First-principles data

Formula, Symmetry, Method, Result
MgAuIn, F-43m, r2SCAN meta-GGA, ρ_calc 8.323 g cm⁻³; nearest-neighbor distance averaged over all atoms 2.792 Å; lattice constant a 6.449 Å; avg. NN distance at the Au site (8 neighbors) 2.792 Å
ZrSi2C3, Pmm2, DFT (PBEsol), polycrystalline shear modulus in the Voigt-Reuss-Hill approximation 60.32 GPa; Hill-averaged Young's modulus 163.1 GPa; polycrystalline Poisson's ratio ν (Hill average) 0.352; longitudinal wave velocity of the polycrystalline aggregate 7.943 km/s; polycrystalline transverse sound velocity 3.797 km/s; θD from the mean sound velocity 553.2 K